{"compound": "oxidation of the Si–H bond of SiF3-H in aqueous H2O2/HCl solution", "system": "3 additional explicit water molecules, 1 M preassociated etchant, stepwise oxidation", "method": "ωB97M-V/SMD//B3LYP-D4", "remark": "this method missed its lab check", "electronic energy of the pre-reaction complex with respect to the separated reactants [kJ mol⁻¹]": -19.7, "TS1 electronic energy relative to infinitely separated reactants (Si-O bond forming, H transferring) [kJ mol⁻¹]": -5.8, "ΔE_el(separated reactants → intermediate adduct) [kJ mol⁻¹]": -16.5, "electronic energy of the second transition state relative to the separated reactants (Si-O forms, H-O forms, Si-H breaks, O-O breaks and H transfer) [kJ/mol]": 46.7, "electronic energy of the post-reaction complex with respect to the separated reactants [kJ mol⁻¹]": -494.0}
{"compound": "the aqueous cleavage of the Ge-Ge bond of GeH2(GeH3)-GeH3 (a cluster model of germanium) by HF", "system": "no further explicit waters, etchant at 1 mol/L, direct path with no adduct", "method": "ωB97M-V/SMD//B3LYP-D4", "remark": "this method missed its lab check", "electronic energy of the pre-reaction complex with respect to the separated reactants [kJ mol⁻¹]": -8.5, "electronic energy of the transition state relative to the separated reactants (Ge-F forms, Ge-Ge breaks and H transfer) [kJ/mol]": 169.8, "electronic energy of the post-reaction complex with respect to the separated reactants [kJ mol⁻¹]": -25.9}
{"compound": "the aqueous cleavage of the Si-N bond of Si(OH)3-N(CH3)SiH3 (a cluster model of SiCN) by OH⁻", "system": "3 further explicit waters, etchant at 1 mol/L, associative path", "method": "ωB97M-V/SMD//B3LYP-D4", "remark": "this method missed its lab check", "electronic energy of the pre-reaction complex with respect to the separated reactants [kJ mol⁻¹]": -86.7, "electronic energy of transition state 1 (silicon–oxygen bond formation) referenced to the infinitely separated reactants [kJ mol⁻¹]": -32.4, "E_el(INT1, adduct) − E_el(separated reactants) [kJ mol⁻¹]": -70.8, "electronic energy of the hydrogen-transfer transition state (TS2) referenced to the infinitely separated reactants [kJ mol⁻¹]": -36.3, "ΔE_elec of INT2 (adduct) vs. separated reactants [kJ mol⁻¹]": -54.7, "ΔE(TS3, Si–N cleavage) relative to isolated reactants [kJ mol⁻¹]": -51.5}
{"compound": "cleavage of the W–O bond by aqueous H2PO4⁻ in the WO2(OH)-OWO2OH cluster model of WO3", "system": "extra explicit waters: 3, etchant: 1 M, path: new group binds to the metal first", "method": "ωB97M-V/SMD//B3LYP-D4", "remark": "this method missed its lab check; includes the metal's uptake of water; the metal may hold too few waters; forms with a further bridge, which can be much lower, were left out", "electronic energy of the pre-reaction complex with respect to the separated reactants [kJ mol⁻¹]": -127.7, "electronic energy of transition state 1 (tungsten–oxygen bond formation) referenced to the infinitely separated reactants [kJ mol⁻¹]": -119.6, "E_el(INT1, bond intact, new non-water group on the metal) − E_el(separated reactants) [kJ mol⁻¹]": -143.9, "electronic energy of TS2 (W–O bond formation) relative to separated reactants [kJ mol⁻¹]": -137.0, "second-intermediate electronic energy (bond not yet cleaved, incoming non-water group coordinated to the metal, zero at infinitely separated reactants) [kJ mol⁻¹]": -156.2, "ΔE(TS3, W–O cleavage) relative to isolated reactants [kJ mol⁻¹]": -112.4}